Calculations on an Al vacancy near the interface of pseudomorphic Al0.25Ga0.75N on GaN(0001) (6.1 Å into the Al0.25Ga0.75N from interface 2, the N face, (000-1), of GaN against Al0.25Ga0.75N, at a site bonded to 4 N) with hybrid DFT (HSE06) (remark: one site in one model; a metastable level; the defect moves or rebonds away from this site; a broken-symmetry spin state; this method missed its lab check) yield a (+2/+1) charge transition level above the VBM of GaN of 0.99 eV, a conduction band minimum of GaN minus the (+2/+1) charge transition level of 2.22 eV, a (+2/+1) charge transition level above the VBM of Al$_{0.25}$Ga$_{0.75}$N of 1.26 eV and a conduction band minimum of Al$_{0.25}$Ga$_{0.75}$N minus the (+2/+1) charge transition level of 2.45 eV.
Calculations on Sr,W-codoped polar orthorhombic Hf$_{0.5}$Zr$_{0.5}$O$_{2}$ (Pca2₁) with 3.12% Sr and 3.12% W on the cation sites (σ = 0, Hf$_{15}$Zr$_{15}$SrWO$_{64}$ SQS (one configuration), lowest path found for P reversal of 32 f.u., no constraint on the path) with HSE06 on r2SCAN+rVV10 geometries yield a calculated band gap (at the transition state) of 4.35 eV.
With hybrid DFT (HSE06), we obtain for an As dangling bond (backed by two Ga and one Al) with S in place of the As near the interface of Al2O3 on As-terminated GaAs(001) (1.0 Å inside GaAs from interface 2, where its bottom As-terminated (001) surface meets Al$_{2}$O$_{3}$) (remark: one site in one model; not checked against measurements) a passivation reaction energy (negative if exothermic) exchanging atoms with orthorhombic S8 and grey As (Fermi level at mid-gap of GaAs) of -0.70 eV.
Calculations on H_i in a-In-Sn-O (In:Sn = 5:1) (independent structural model 3 with 155 atoms) with HSE06 (relaxed in HSE06) + transition-state theory with r2SCAN prefactors (remark: a learned potential made the glass; the activation energy is too high, to judge by measurements on In-Ga-Zn oxides) yield a log10 diffusion coefficient (cm²/s) of the defect with charge +1 at T = 100 °C of -18.9, a log10 diffusion coefficient (cm²/s) of the defect with charge +1 at T = 200 °C of -15.0, a log10 diffusion coefficient (cm²/s) of the defect with charge +1 at T = 300 °C of -12.5 and a log10 diffusion coefficient (cm²/s) of the defect with charge +1 at T = 400 °C of -10.8.
With HISS, we obtain for a Si vacancy near the interface of nitrided SiO2 on Si(110) (interface 1, 8.4 Å deep in Si, site with Si coordination number 4, μ$_{e}$ at the VBM of Si, Si as the atomic reservoir) (remark: one site in one model; not checked against measurements) a formation energy, charge state +2 of 4.24 eV, a formation energy, charge state +1 of 4.31 eV, a formation energy, charge state 0 of 4.71 eV, a formation energy, charge state -1 of 5.66 eV and a formation energy, charge state -2 of 6.84 eV.
With rev-vdW-DF2, we obtain for Al(N(CH$_{3}$)$_{2}$)2Cl* on RuAl(110) with mixed Al/Ru termination an adsorption-induced change in zero-point energy of 0.04 eV, a total net Bader charge summed over the adsorbate atoms of 0.01 e, an adsorbate-induced work function change, one adsorbate per 1.01 nm² of -0.64 eV and a largest harmonic frequency of the adsorbed species of 3022 1/cm.
With DFT (r2SCAN), we obtain for the hydrogen-oxygen pair (H$_{\mathrm{i}}$–O$_{\mathrm{i}}$) in bixbyite yttrium(III) oxide (charge +1, C1 symmetry, atom: the defect's O, with 1 O and 3 Y as neighbours) (remark: the structure may be metastable in r2SCAN) a largest wavenumber from the one-atom partial Hessian (rest of the lattice frozen) of 662 1/cm, a middle principal Einstein frequency of the atom with the rest of the lattice held fixed of 519 1/cm and a lowest vibrational wavenumber from the single-atom partial Hessian (all other atoms frozen) of 311 1/cm.
With HSE06 ΔSCF on r2SCAN geometries, we obtain for a Ga atom (neighbours O at 1.85, 1.89, 2.00 and 2.04 Å; H at 1.60 Å; nearest metal Ga at 2.92 Å; 1.6 Å from the defect) at an O vacancy with one H 4.1 Å away (charge +1; as H on metal; the missing O was bonded to 3 Ga; the metals nearest to the vacant site are Ga at 2.2 Å, Ga at 2.6 Å, Ga at 2.9 Å, Ga at 3.1 Å and Ga at 3.1 Å) in amorphous indium-gallium oxide (1:5 In:Ga) (remark: not checked against measurements; a learned potential made the glass; without the cell's charged background, about 0.2 eV higher per unit of positive charge) a core-electron binding energy shift ΔCEBE of Ga 2p from the Ga mean in the defect-free film of -0.27 eV.
Calculations on the etch step (*Si)2(*SiI)SiI + H2O(g) → (*Si)2(*SiI)Si(OH) + HI(g) (H2O replacing I) on dimerized Si(100)-(2×1) with one terminal Si-I bond per dimer atom (supercell cross-section 1.18 nm²) with HSE06-D3(BJ)//r2SCAN+rVV10 with a ωB97M-V cluster correction (remark: r2SCAN+rVV10 missed its lab check on barriers; a higher saddle may lie on the way; includes the strain of a crowded layer) yield a reaction barrier measured from the adsorbed initial state of 1.06 eV, a TS energy relative to isolated reactants of 0.90 eV, an E$_{a}$,rev (from adsorbed products) of 1.15 eV and an effective activation energy E$_{a}$,eff (largest rise from any state to any subsequent state, desorption included) of 1.06 eV.
Calculations on Ti(NMe2)4 adsorbed on Si0.5Ge0.5(100), with OH on each dimer's Si and H on its Ge, on alternate sides of the row (associative (non-dissociative) adsorption at 0.82 nm⁻²) with r2SCAN+rVV10 (remark: not checked against measurements; one random arrangement of the alloy) yield an adsorption energy, negative when adsorption is favourable of -1.05 eV.
With DFT-PBEsol, we obtain for the band of the rock of CH2 bonded to C and three Ru (2 modes per cell) at the reacting site after the step ZnEt* → Zn* + Et* (earlier: ZnEt2 dissociates at its bond to Et) on clean Ru(0001) (supercell cross-section 1.0 nm²) (remark: such values missed their lab check in r2SCAN+rVV10; the product may have lower forms) an intensity-weighted ⟨ν̃_harm⟩ of 586 1/cm.
Calculations on the reaction Al(CH3)3* → Al(CH3)2* + CH3* on Al-terminated γ-TiAl(110) precovered with 17.5 F per nm² (cell cross-section 1.37 nm^2) with harmonic transition-state theory on rev-vdW-DF2 (remark: this method missed its lab check on clean surfaces' barriers; the layer has a lower arrangement that the search missed; the barrier may be too high, as the path starts above the reactants' lowest state; the surface itself rearranges; the search may have missed a lower arrangement of the layer; may include a further rebuilding of the surface; any barrier to entering the layer is left out) yield a common logarithm of the reaction probability per surface collision from the gas phase at 300 °C, layer blocking not included of -4.3.
Calculations on interstitially incorporated La in amorphous Ru$_{50}$Zr$_{50}$ (inserted into the largest voids, then relaxed, average over sites) with PBEsol on r2SCAN geometries (remark: not checked against measurements; a learned potential made the glass) yield an insertion energy relative to bulk La of 1.08 eV and a solution energy at the saddle point of the lowest-barrier hop, relative to bulk La of 2.49 eV.
With r2SCAN ΔSCF on r2SCAN+rVV10 geometries, we obtain for a surface Mg atom (bonded to 4 O, and to 2 F of the adsorbate; level with the adsorbate-free surface's top heavy atom) beside the adsorbed product of the step WF6 → WF5* + F* on bare MgO(100) (coverage 0.71 per nm²) (remark: its lab check passed, but had no case like this; the product may have lower forms) an E$_{B}$(Mg 2p3/2) − E$_{B}$(substrate Mg 2p3/2) of 0.64 eV, an initial-state contribution to the Mg 2p3/2 core-level shift relative to the substrate peak of 0.36 eV and a final-state (screening) contribution to the Mg 2p3/2 binding energy shift from the substrate line of 0.28 eV.
With DFT (r2SCAN), we obtain for an O atom (bonded to 1 Ga and 3 Zn; 2.81 Å from the defect) at an O vacancy with one H 2.9 Å away (charge -1; as H on metal; the missing O was bonded to 1 Ga and 3 Zn; the metals nearest to the vacant site are Zn at 1.7 Å, Ga at 1.7 Å, Zn at 1.7 Å, Zn at 2.6 Å and Zn at 2.9 Å) in amorphous InGaZnO_x (In/Ga/Zn molar ratio 1/3/6) (remark: not checked against measurements; a learned potential made the glass; metals trap two of the electrons, and in HSE06 such forms are almost never as stable as charge +1; without the cell's charged background, about 0.2 eV higher per unit of positive charge; with the core hole its sign may differ) an O 1s BE shift (initial state only) vs. mean O BE of the defect-free film of 0.02 eV and a ΔE$_{B}$(O 1s, initial state) with respect to the same site in the defect-free cell of -0.05 eV.
Calculations on the band of the O-C stretch of CH3 bonded to O (one mode per cell) at the reacting site before the step OMe* + H* → MeOH (earlier: MeOH dissociates at a bond to H) on bare Ir(111) (1.0 nm² cell) with r2SCAN+rVV10 yield a mean bond length ⟨r⟩ of the stretching bonds of 1.392 Å and an interatomic force constant along the bond axis, from the Cartesian Hessian of 20.0 eV/Å².
Calculations on the reaction MoF$_{6}$* → MoF$_{5}$* + F* on Si-terminated tetragonal MoSi$_{2}$(112) precovered with 6.5 CH$_{3}$ per nm² (cell cross-section 1.24 nm^2) with harmonic transition-state theory on RPBE//rev-vdW-DF2 (remark: the surface itself rearranges; the layer rearranges into a higher form than its reference, and a lower one may exist; the layer has a lower arrangement that the search missed; the saddle has no imaginary mode on a rigid slab; may include a further rebuilding of the surface; the saddle is mainly another motion than the bond's breaking; may be too fast, as any rise to the separated fragments isn't counted; the reactant is unbound in this method, so this means little) yield a log10 k$_{fwd}$ (s⁻¹) at 200 °C of 6.5, a log10 k$_{fwd}$ (s⁻¹) at 300 °C of 7.5 and a log10 k$_{fwd}$ (s⁻¹) at 400 °C of 8.2.
With r2SCAN-D4/SMD//B3LYP-D4, we obtain for the wet-etch step in which H$_{2}$SO$_{4}$ in water breaks the Zr-O bond of the ZrO$_{2}$ cluster model Zr(OH)$_{3}$-OZr(OH)$_{3}$ (3 more waters included explicitly, 1 mol dm⁻³ etchant with its components already associated, metal first takes up the new ligand) (remark: this method missed its lab check; the change with temperature is unreliable; the metal has fewer neighbors than in many solids, so may react far more easily than its film; the metal may hold too few waters; ωB97M-V's barriers on metals are below measured ones; forms with a further bridge, which can be much lower, were left out) a log10(k$_{Eyring}$/s⁻¹) per bond at 80 °C with 1 mol/L pre-associated etchant of 5.5 and a log10(k$_{Eyring}$/s⁻¹) per bond at 160 °C with 1 mol/L pre-associated etchant of 6.8.
Calculations on the aqueous conversion of [WO2(C2HO4)(C2O4)(H2O)]⁻ (distorted octahedral, singlet, ligand bound by 3 carboxyl O, protonated at carboxyl O) to [WO2(C2HO4)(C2O4)]⁻ (octahedral, singlet, ligand bound by 4 carboxyl O, protonated at carboxyl O) (balanced by liquid water; ligand, in any protonation state: oxalate) with PBE0-D3(BJ)/SMD//B3LYP-D4 with no outer waters (remark: not checked against measurements) yield a standard Gibbs energy change (ΔG°, 25 °C) of -12.8 kJ mol⁻¹.
With LAK on r2SCAN geometries, we obtain for an O atom (bonded to 1 In and 2 Ga; 3.44 Å from the defect) at an O vacancy (charge +2; the missing O was bonded to 2 Ga and 1 Zn; nearest metals Ga at 2.0 Å, Ga at 2.3 Å, Ga at 2.6 Å, Zn at 2.7 Å and In at 3.4 Å) in amorphous InGaZnO_x (In/Ga/Zn molar ratio 1/4/1) (remark: such values missed their lab check; a learned potential made the glass; includes a lasting rearrangement of the glass) a ¹⁷O C_Q of 4.60 MHz.
With RPBE//rev-vdW-DF2, we obtain for the decomposition of surface-bound SiH$_{2}$Cl$_{2}$ to surface-bound SiHCl$_{2}$ and H on Si-terminated IrSi(011) (b < a < c) bearing an Ir precoverage of 19.1 per nm² (cell cross-section 1.57 nm^2) (remark: the saddle is mainly another motion than the bond's breaking) a TS energy vs. gas-phase reactant of 0.36 eV.
With DFT (r2SCAN), we obtain for a titanium vacancy defect (VTi) in tetragonal strontium titanium oxide in I4/mcm (μ$_{tot}$(q = -2) = 0 μB, μ$_{tot}$(q = -3) = 1 μB, q = -2 in a metastable atomic configuration) (remark: one charge is never the lowest (negative U); depends on the cell's size; may include a distortion of the host itself; this method missed its lab check) a transition level ε(-2/-3) measured from the VBM of 0.56 eV and a transition level ε(-2/-3) measured down from the CBM of 1.74 eV.
With DD-PBE0 on HSE06 geometries, we obtain for the magnesium-vacancy pair (MgGa–VP) in zinc-blende gallium(III) phosphide in F$\bar{4}$3m (charge -1, spin 1/2, about Cs symmetry, nucleus: P with 4 Ga at 2.35 to 2.38 Å, 2.38 Å from the atom with the most spin, mean of 2 alike) a spin density integrated over the atom's Voronoi cell of 0.066 electrons.
With B3LYP-D4/C-PCM, we obtain for the fifth intermediate in the aqueous cleavage of the Si-N bond of Si(NH2)2(OH)-NHSiH3 (a cluster model of silicon nitride) by acid hydrolysis with H3O⁺ (6 further explicit waters, etchant at 1 mol/L, associative path; at this point: adduct) a length of the Si–N bond to the leaving group of 1.863 Å.
Calculations on Y,V-codoped polar orthorhombic Hf$_{0.5}$Zr$_{0.5}$O$_{2}$ (Pca2₁) with 9.38% Y and 9.38% V on the cation sites (σ = 0, Hf$_{13}$Zr$_{13}$Y$_{3}$V$_{3}$O$_{64}$ SQS (one configuration), lowest path found for P reversal of 32 f.u., no constraint on the path) with HSE06 on r2SCAN+rVV10 geometries (remark: the polar phase is strongly distorted) yield a calculated band gap (at the transition state) of 3.54 eV.
Calculations on the carbon-gallium pair (CO–GaAl) in alpha-aluminium oxide (charge +3, spin 1/2, about C1 symmetry, nucleus: O with 1 C at 1.42 Å and 3 Al at 1.95 to 2.08 Å, 1.42 Å from the atom with the most spin) with PBEsol on HSE06 geometries yield a ¹⁷O A$_{iso}$ of -3.67 MHz, a uniaxial hyperfine constant b of the oxygen-17 nucleus (A∥ = a + 2b) of -13.5 MHz, a ¹⁷O quadrupolar coupling constant C$_{Q}$ of -7.29 MHz and a spin density integrated over the atom's Voronoi cell of 0.075 electrons.
With r2SCAN+rVV10, we obtain for the etch step (*Ge)2GeI2 + HI(g) → (*Ge)GeI3 + *GeH (HI breaking the Ge-Ge back bond; once the site has reacted with 1 HI) on Ge(111):H with one H per top Ge (1.25 nm^2 surface supercell) (remark: not checked against measurements) a binding energy of the reactant on the surface before reaction (negative if bound) of -0.27 eV and a ΔE$_{rxn}$ (separated reactants → product) of -0.24 eV.
With r2SCAN+rVV10, we obtain for wurtzite GaN co-doped with Ca (16.7% of cation sites) and Si (16.7% of cation sites) ((0001) film, in-plane biaxial strain -2%, a single quasi-random Ga$_{32}$Ca$_{8}$Si$_{8}$N$_{48}$ configuration, best (lowest) unconstrained path found for reversing P in 48 f.u.) a transition-state volume per cation of 23.46 Å^3, a c/a ratio at the transition state of 1.703 and a calculated band gap (at the transition state) of 1.84 eV.
With r2SCAN+rVV10//rev-vdW-DF2, we obtain for the elementary step SiH$_{2}$I$_{2}$* → SiHI$_{2}$* + H* on the Si termination of tetragonal WSi$_{2}$(112) at 12.9 nm⁻² O precoverage (cell cross-section 1.24 nm^2) (remark: the same calculation in rev-vdW-DF2 missed its lab check on clean surfaces' barriers; the surface itself rearranges; it may split as it lands; may include a further rebuilding of the surface) an E$_{a}$ from the adsorbed reactant of 1.30 eV.
Calculations on Co on Ga's site in β-Ga2O3 in C2/m (on the Ga site with 6 O neighbours at a mean 2.00 Å, net spin 1 μB at charge +1 and 0 μB at charge 0) with HISS + one-dimensional multiphonon theory with HSE06 coupling (remark: the spin is unsure; the host also self-traps holes; such values missed their lab check badly, and real capture can be far faster) yield a σ$_{p}$ (direct multiphonon, 300 K, q = 0) of 7.9e-17 cm².
Calculations on the reactant complex of the gas-phase ligand exchange MoF5 + SiH2Cl2 → MoHF4 + SiHCl2F (doublet) with ωB97X-D3(BJ) yield a separation of the silicon and fluorine atoms between which the reaction forms a bond of 2.78 Å and a bond order (Mayer) of the Si–F bond formed on going from reactants to products of 0.05.
With a mean-field microkinetic model on rev-vdW-DF2 (worse than guessing on published processes), we obtain for thermal ALD of RuSi on Ru/Si-terminated CsCl-type RuSi(110) from RuCp2, then SiH3Cl (doses: 10 Pa for 2 s then 100 Pa for 10 s, with 5 s purges) (remark: this model missed its lab check; growth from the precursor alone may be false; the model has no sink for the precursor's carbon, so any that stays limits growth; some by-products' volatility is assumed; saturation is unsure, as dense layers rebuild the surface; no growth of RuSi, with solid SiC favoured; that may be false, as this functional puts deposition too far uphill; not yet steady) a net growth per cycle (GPC) of Ru at 300 °C of 0.00 atoms/nm².